When Li3Pb (space group Fm-3m) is calculated with SCAN, the average DOS within approximately ±0.2 eV of the Fermi level is 0.307 states/eV per atom and the average band velocity magnitude at EF is 8.683 10⁵ m/s.
When SnHfPb2O6 (space group Pmm2, no. 25) (on the lattice of Pb2TiSnO6) is calculated with PBE, the average distance from each atom to its closest neighbor is 2.121 angstrom and the mean Hf-site bond distance (CN = 5) is 2.028 angstrom.